Simulation summary

formula	space group	case	method	specific surface energy [J/m²]
CuMg₂GaS₄	Pmn2₁	(010) surface	DFT (r2SCAN)	0.57